* PdCu2Ag in P4/mmm, in the unit cell of PdCu2In: r2SCAN mean Fermi velocity ⟨vF⟩ 8.006 10⁵ m/s
* HfZrZn in P63/mmc: BEEF-vdW (remark: without LO-TO splitting) highest-frequency Γ mode without LO–TO splitting 180 1/cm
* Cu2GeS3 in P31m: PBEsol mean density of states in a window of roughly ±0.4 eV centred on EF 0.414 states/eV per atom
* Ba2Sr2Ag in P4/mmm: LDA volume 47.6 A^3/atom
* InAl3Sb2P2 in P3m1: revTPSS computed direct band gap 0.306 eV
* Ta2W2Cu in I4/mmm: HSE06 mean density of states in a window of roughly ±0.4 eV centred on EF 0.440 states/eV per atom
* delafossite YCuO2 in R-3m, [11-20]–[1-100] shear strain: +4.5%: r2SCAN strain energy 5.974 meV/atom, shear stress τ 2.773 GPa
* SrCdSi in P63/mmc: HSE06 (remark: without LO-TO splitting) highest-frequency Γ mode without LO–TO splitting 276 1/cm
* Ca3SeC3 in P-6m2: r2SCAN volume 19.0 A^3/atom
* Rb2AuAgSe2 in C2/m: WC computed Eg 1.51 eV
* Cs2PbS2O8 in R-3m: LDA volume 15.4 A^3/atom
* LiPd2Ni9 in P-3m1: PET-OMat-S (machine-learned potential) second-order elastic constant C44 65.21 GPa, Poisson's ratio from the Hill-averaged bulk and shear moduli 0.298, polycrystalline longitudinal sound velocity 5.561 km s⁻¹, transverse wave speed cT in a polycrystalline solid 2.982 km s⁻¹, θD^el 437.6 K
* CdAgBi in P63mc: HSE06 (remark: without LO-TO splitting) highest-frequency Γ mode without LO–TO splitting 111 1/cm
* hexagonal diamond Sn in P63/mmc, -0.5% biaxial strain in the (0001) plane: GFN1-xTB (tight binding) lowest q = 0 optical phonon frequency ν_opt (minus sign if imaginary) 23.53 1/cm
* LaLuZrGa2 in I-4m2, under 4 GPa: PBEsol lowest q = 0 optical phonon frequency ν_opt (minus sign if imaginary) 85.18 1/cm
* ε1-copper germanide, biaxially strained by +2% in the (010) plane: PBEsol+D3(BJ) mean density of states in a window of roughly ±0.2 eV centred on EF 0.281 states/eV per atom
* BaAuIn2Ge in I4mm: HSE06 lowest q = 0 optical phonon frequency ν_opt (minus sign if imaginary) 57.97 1/cm
* AlGeTe2 in R-3m: HSE06 (remark: without LO-TO splitting) highest-frequency Γ mode without LO–TO splitting 241 1/cm
* CoNiIr4 in P4/mmm: MACE-MPA-0 (machine-learned potential) lowest q = 0 optical phonon frequency ν_opt (minus sign if imaginary) 69.18 1/cm
* HfSSe in Pnma: PET-OMAD-S (machine-learned potential) polycrystalline shear modulus in the Voigt-Reuss-Hill approximation 38.80 GPa, Hill-averaged Young's modulus 100.4 GPa, Poisson's ratio from the Hill-averaged bulk and shear moduli 0.293, polycrystalline longitudinal sound velocity 4.120 km s⁻¹, transverse wave speed cT in a polycrystalline solid 2.228 km s⁻¹, θD^el 270.5 K
* Si3Ge2Sn in I-4m2: PBEsol polycrystalline shear modulus in the Voigt-Reuss-Hill approximation 45.36 GPa, Hill-averaged Young's modulus 113.0 GPa, second-order elastic constant C11 137.8 GPa, second-order elastic constant C12 34.55 GPa, second-order elastic constant C13 50.17 GPa, second-order elastic constant C33 118.8 GPa
* Sc3FeRh2 in P4/mmm: HSE06 computed Eg 0.00 eV
* K2TeBr4I2 in I4/m: r2SCAN volume 37.4 A^3/atom
* K3Ag2AuCl6 in C2/m: HSE06 computed Eg 4.81 eV